Simulation summary

Formula & Symmetry & Case & Method & Calculated electronic band gap [eV] & experiment \\
\hline
trigonal ScLa & No. 164 & - & DFT-HSE06 & 0.00 & - \\
Mg2Si & Fm-3m & - & DFT-HSE06 & 0.57 & band gap 0.77 eV (antifluorite, 0 K, indirect) \\
orthorhombic Ba2HfOS3 & No. 71 & - & r2SCAN+D3(BJ) & 2.02 & - \\
hexagonal Zr3Cu2NiGa3 & No. 189 & - & BEEF-vdW & 0.00 & - \\
tetragonal CuAgSb & No. 129 & - & DFT-HSE06 & 0.00 & - \\
orthorhombic SrCaPd2O6 & No. 38 & - & CAM-B3LYP & 5.39 & - \\
trigonal Rh2In3 & No. 164 & -2.4% uniaxial strain parallel to [0001] & DFT-HSE06 & 0.00 & - \\
orthorhombic PbSi3CGe3 & No. 38 & (010) biaxial strain, ε = +0.75% & DFT-r2SCAN & 0.00 & - \\
tetragonal LaV2Si2C & No. 123 & at the lattice parameters of LaMo2Si2C & DFT-PBEsol & 0.00 & - \\
Mg2Cd3ZnSe6 & P-4m2 & - & DFT-HSE06 & 2.22 & - \\
In2STe2 & I41md & - & MS-PBEl & 1.32 & - \\
rhombohedral niobium ditelluride & No. 160 & - & PBEsol+DMFT & 0.00 & NbTe2 (C2/m): band gap 0 eV (a metal, no gap) \\
low-pressure magnesium boron nitride & - & (11-20) biaxial strain, ε = +0.5% & DFT-HSE06 & 2.60 & - \\
ZrTiNbGa & Cmm2 & - & BEEF-vdW & 0.00 & - \\
monoclinic gadolinia & No. 12 & at the lattice parameters of In2O3 & DFT-HSE06 & 5.04 & unstrained Gd2O3 (Ia-3): band gap 5.5 eV \\
NiAu3 & P4/mmm & -3% biaxial strain in the (001) plane & PBEsol+DMFT & 0.00 & - \\
tetragonal V2Se & No. 129 & - & DFT (LDA) & 0.00 & - \\
orthorhombic Cd3ZnSe4 & No. 38 & +3.6% shear deformation between [010] and [100] & r2SCANh & 1.62 & - \\
monoclinic Sn2Ge2Se2STe & No. 6 & - & DFT (LDA) & 0.44 & - \\
ZrAuAl & F-43m & - & OFR2 & 0.64 & - \\
monoclinic AgHfNbO5 & No. 15 & at the lattice parameters of AgHfVO5 & evGW@r2SCAN & 4.29 & - \\
MgCdZn2 & I4/mmm & on the lattice of MgAuZn2 & DFT-HSE06 & 0.00 & - \\
calcite CaCO3 & R-3c & at 5 GPa & DFT-HSE06 & 7.19 & - \\
tetragonal Mg2SSe & No. 122 & - & DD-RSH-CAM & 4.68 & - \\